Compound  Symmetry  System  Method  Remark  Result
Ni2ZrMg(110) slab  Fm-3m  4.4 Å film  r²SCAN  -  specific surface energy 1.56 J/m^2
AlPtMnTi  F-43m  -  r²SCAN  -  me* 0.94 m₀
SnPd14Sb  P4/mmm  -  r²SCAN  -  average DOS within approximately ±0.4 eV of the Fermi level 0.957 states/eV per atom
Ag2BiO4  I41/a  -  HSE06  -  average DOS within approximately ±0.4 eV of the Fermi level 0.405 states/eV per atom
AlZn2PtY4(11-20) slab  R-3m  9.9 Å film  r²SCAN  -  average nearest-neighbor distance 2.934 angstrom; film thickness t from the outermost nuclear positions 7.993 angstrom; minimum distance between any two atoms 2.783 angstrom
NbTaTi3  -  (110) film, about 10 Å thick (on the ordered crystal's own axes), with Hf for the outermost Nb  r²SCAN  -  average DOS within approximately ±0.2 eV of the Fermi level 1.473 states/eV per atom
SrCa4O5  C2/m  -  rigid-ion Morse (force field)  -  lowest zone-center optical phonon frequency (negative if imaginary) 121.7 cm⁻¹
Bi2Ti6P(10-10) slab  P-62m  12.5 Å film  GGA-PBEsol  -  work function 4.01 eV
Al2TiHf  P4/mmm  H(i)×, 32-atom cell  r²SCAN  -  average DOS within approximately ±0.4 eV of the Fermi level 0.683 states/eV per atom
BaHOBr(010) slab  Pnma  8.6 Å film  HSEsol+SOC  doubtful: it includes the strain energy of another functional's geometry  specific surface energy 0.26 J/m^2
In2AuNi(11-20) slab  P-3m1  6.2 Å film  r²SCAN+SOC  doubtful: it includes the strain energy of another functional's geometry  specific surface energy 0.96 J/m^2
CoCu7  P4/mmm  Zn substituting for Co, 1 in 4  N12  -  average DOS within approximately ±0.4 eV of the Fermi level 0.509 states/eV per atom; spin polarisation in the vicinity of the Fermi level -37.11 %; net magnetic moment of the simulation cell (spin only) 2.243 μ_B; maximum local spin moment 0.904 μ_B